First-principles data

gaseous W(O)H, name: hydridooxotungsten by ωB97X-D3(BJ) => E_ZPE 0.215 eV
gaseous Ga(NH2)3⁺, doublet, cation of: triamidogallium by ωB97X-D3(BJ) => E_ZPE 2.037 eV
gaseous GeH3Cl⁺, doublet, cation of: chlorogermane by ωB97X-D3(BJ) => E_ZPE 0.605 eV, lowest normal-mode frequency (harmonic) 312 cm⁻¹, harmonic wavenumber of the highest-frequency mode 2309 cm⁻¹
gaseous Si(NCO)3, name: tris(isocyanato)silicon by ωB97X-D3(BJ) => E_ZPE 1.160 eV
gaseous CF3, name: trifluoromethyl radical by ωB97X-D3(BJ) => E_ZPE 0.333 eV
gaseous PCl2Br⁻, doublet, anion of: bromodichlorophosphine by ωB97X-D3(BJ) => E_ZPE 0.078 eV
gaseous SiMe2I2, name: diiododimethylsilane by ωB97X-D3(BJ) => E_ZPE 2.091 eV
gaseous PO2H⁺, doublet, cation of: hydridodioxophosphorus by ωB97X-D3(BJ) => E_ZPE 0.411 eV
gaseous SiF(OSiH3)⁻, doublet, anion of: fluoro(siloxo)silicon by ωB97X-D3(BJ) => E_ZPE 0.858 eV, lowest normal-mode frequency (harmonic) 49 cm⁻¹, harmonic wavenumber of the highest-frequency mode 2204 cm⁻¹
gaseous Se(NEtMe)(OH)⁻, doublet, anion of: (ethylmethylamido)(hydroxo)selenium by ωB97X-D3(BJ) => E_ZPE 3.314 eV
gaseous TeO2(OH)2⁺, doublet, cation of: dihydroxodioxotellurium by ωB97X-D3(BJ) => E_ZPE 0.864 eV, lowest normal-mode frequency (harmonic) 80 cm⁻¹, harmonic wavenumber of the highest-frequency mode 3730 cm⁻¹
gaseous SiH(OH), name: hydrido(hydroxo)silicon by ωB97X-D3(BJ) => E_ZPE 0.574 eV
gaseous BMe2(OtBu)⁺, doublet, cation of: (tert-butoxy)dimethylborane by ωB97X-D3(BJ) => E_ZPE 5.494 eV
gaseous CoMe(CO)4⁺, doublet, cation of: tetracarbonyl(methyl)cobalt by ωB97X-D3(BJ) => E_ZPE 1.891 eV
gaseous AsHMe2, name: dimethylarsine by ωB97X-D3(BJ) => E_ZPE 2.251 eV
gaseous ZrOF, name: fluorooxozirconium by ωB97X-D3(BJ) => E_ZPE 0.116 eV
gaseous Mo(CO)4(N2)⁺, doublet, cation of: tetracarbonyl(dinitrogen)molybdenum by ωB97X-D3(BJ) => E_ZPE 1.103 eV
gaseous BMe2(NMe3)⁺, singlet, cation of: dimethyl(trimethylamine)boron by ωB97X-D3(BJ) => E_ZPE 5.541 eV
gaseous SiH(NEt2)2, name: bis(diethylamido)hydridosilicon by ωB97X-D3(BJ) => E_ZPE 7.874 eV
gaseous As(O)H2, name: dihydridooxoarsenic by ωB97X-D3(BJ) => E_ZPE 0.470 eV
gaseous SeO2Br⁻, singlet, anion of: bromodioxoselenium by ωB97X-D3(BJ) => E_ZPE 0.182 eV
gaseous SiHBrI⁻, singlet, anion of: bromoiodosilyl radical by ωB97X-D3(BJ) => E_ZPE 0.258 eV
gaseous Cp, name: cyclopentadienyl radical by ωB97X-D3(BJ) => E_ZPE 2.138 eV
gaseous MnI⁻, sextet, anion of: manganese monoiodide by ωB97X-D3(BJ) => E_ZPE 0.004 eV, vibrational constant ωe 66 cm⁻¹
gaseous SnF4(CO), name: carbonyltetrafluorotin by ωB97X-D3(BJ) => E_ZPE 0.411 eV, lowest normal-mode frequency (harmonic) 64 cm⁻¹, harmonic wavenumber of the highest-frequency mode 2301 cm⁻¹
gaseous SiHFBrI, name: bromofluoroiodosilane by ωB97X-D3(BJ) => E_ZPE 0.388 eV, lowest normal-mode frequency (harmonic) 103 cm⁻¹, harmonic wavenumber of the highest-frequency mode 2328 cm⁻¹
gaseous CHF2CHF, name: 1,2,2-trifluoroethyl radical by ωB97X-D3(BJ) => E_ZPE 1.079 eV, lowest normal-mode frequency (harmonic) 79 cm⁻¹, harmonic wavenumber of the highest-frequency mode 3232 cm⁻¹
gaseous Bi(OtBu)⁻, doublet, anion of: (tert-butoxo)bismuth by ωB97X-D3(BJ) => E_ZPE 3.389 eV
gaseous Ti(NHMe)4⁻, doublet, anion of: tetrakis(methylamido)titanium by ωB97X-D3(BJ) => E_ZPE 5.738 eV
gaseous CuCp(OH2)⁻, doublet, in loosely held pieces, anion of: aqua(cyclopentadienyl)copper by ωB97X-D3(BJ) => E_ZPE 2.843 eV
gaseous AlBr3(OMe2)⁺, doublet, cation of: tribromo(dimethyl ether)aluminium by ωB97X-D3(BJ) => E_ZPE 2.359 eV
gaseous GeMe2Et, name: ethyldimethylgermanium by ωB97X-D3(BJ) => E_ZPE 3.768 eV